Eliashberg theory (on r2SCAN's linear response, with PBEsol's spin-orbit correction) run on Sn6Ba2Li (No. 164) finished: r2SCAN electronic specific heat coefficient γ, including any spin-orbit correction = 15.78 mJ/(mol K²), anisotropic Eliashberg T_c (r2SCAN, with any spin-orbit correction) = 4.3 K, λ_ep = 0.92, superconducting critical temperature T_c (isotropic Migdal–Eliashberg, r2SCAN, with any spin–orbit coupling correction) = 4.1 K, r2SCAN Fermi-surface spread of the superconducting gap Δ_k, including any spin-orbit correction = 43 %, clean-limit London penetration depth (r2SCAN, with any spin-orbit correction) = 64 nm
Eliashberg theory (on r2SCAN's linear response, with PBEsol's spin-orbit correction) run on Pd3Te8 (No. 148) finished: r2SCAN electronic specific heat coefficient γ, including any spin-orbit correction = 20.33 mJ/(mol K²), anisotropic Eliashberg T_c (r2SCAN, with any spin-orbit correction) = 2.3 K, λ_ep = 0.65, superconducting T_c within the isotropic approximation to Eliashberg theory = 2.1 K, r2SCAN Fermi-surface spread of the superconducting gap Δ_k, including any spin-orbit correction = 44 %, clean-limit London penetration depth (r2SCAN, with any spin-orbit correction) = 60 nm
r2SCAN with the coupling to phonons run on Ga5CoNd (No. 123) finished: r2SCAN electronic specific heat coefficient γ, including any spin-orbit correction = 5.73 mJ/(mol K²)
Eliashberg theory (on r2SCAN's linear response, with PBEsol's spin-orbit correction) run on Ac4N3 (No. 166) finished: r2SCAN electronic specific heat coefficient γ, including any spin-orbit correction = 9.15 mJ/(mol K²), anisotropic Eliashberg T_c (r2SCAN, with any spin-orbit correction) = 0.4 K, λ_ep = 0.40, superconducting T_c within the isotropic approximation to Eliashberg theory = 0.3 K, clean-limit London penetration depth (r2SCAN, with any spin-orbit correction) = 83 nm, intrinsic coherence length ξ_0 (r²SCAN, SOC-corrected where applicable) = 1699 nm
Eliashberg theory (on r2SCAN's linear response, with PBEsol's spin-orbit correction) run on HfNb2C3 (P-3m1) finished: r2SCAN electronic specific heat coefficient γ, including any spin-orbit correction = 6.10 mJ/(mol K²), anisotropic Eliashberg T_c (r2SCAN, with any spin-orbit correction) = 7.0 K, λ_ep = 0.69, superconducting T_c within the isotropic approximation to Eliashberg theory = 7.2 K, r2SCAN Fermi-surface spread of the superconducting gap Δ_k, including any spin-orbit correction = 19 %, clean-limit London penetration depth (r2SCAN, with any spin-orbit correction) = 48 nm
r2SCAN with the coupling to phonons run on Ga3Ho2Si (No. 191), spin-orbit: if heavy finished: r2SCAN electronic specific heat coefficient γ, including any spin-orbit correction = 5.44 mJ/(mol K²)
Eliashberg theory (on r2SCAN's linear response, with PBEsol's spin-orbit correction) run on Ru2MgSb (No. 225) finished: r2SCAN electronic specific heat coefficient γ, including any spin-orbit correction = 3.32 mJ/(mol K²), anisotropic Eliashberg T_c (r2SCAN, with any spin-orbit correction) = 0.0 K, λ_ep = 0.14, superconducting critical temperature T_c (isotropic Migdal–Eliashberg, r2SCAN, with any spin–orbit coupling correction) = 0.0 K, electron–phonon coupling constant times mean square phonon energy (r2SCAN, including any spin–orbit correction) = 65 meV², logarithmic average phonon frequency ω_log = 19.4 meV
r2SCAN with the coupling to phonons run on AgSr8N4 (No. 166) finished: r2SCAN electronic specific heat coefficient γ, including any spin-orbit correction = 6.91 mJ/(mol K²)
Eliashberg theory (on r2SCAN's linear response, with PBEsol's spin-orbit correction) run on Zr5Sn2C3 (R-3m) finished: r2SCAN electronic specific heat coefficient γ, including any spin-orbit correction = 8.27 mJ/(mol K²), anisotropic Eliashberg T_c (r2SCAN, with any spin-orbit correction) = 0.0 K, λ_ep = 0.29, superconducting critical temperature T_c (isotropic Migdal–Eliashberg, r2SCAN, with any spin–orbit coupling correction) = 0.0 K, electron–phonon coupling constant times mean square phonon energy (r2SCAN, including any spin–orbit correction) = 330 meV², logarithmic average phonon frequency ω_log = 21.8 meV
r2SCAN with the coupling to phonons run on SrCu3Si2 (C2/m) finished: r2SCAN electronic specific heat coefficient γ, including any spin-orbit correction = 8.60 mJ/(mol K²)
r2SCAN with the coupling to phonons run on In4LaCa3 (No. 166) finished: r2SCAN electronic specific heat coefficient γ, including any spin-orbit correction = 14.92 mJ/(mol K²)
Eliashberg theory (on r2SCAN's linear response, with PBEsol's spin-orbit correction) run on SnLa2As (No. 63) finished: r2SCAN electronic specific heat coefficient γ, including any spin-orbit correction = 8.28 mJ/(mol K²), anisotropic Eliashberg T_c (r2SCAN, with any spin-orbit correction) = 1.1 K, λ_ep = 0.50, superconducting T_c within the isotropic approximation to Eliashberg theory = 0.7 K, clean-limit London penetration depth (r2SCAN, with any spin-orbit correction) = 114 nm, intrinsic coherence length ξ_0 (r²SCAN, SOC-corrected where applicable) = 383 nm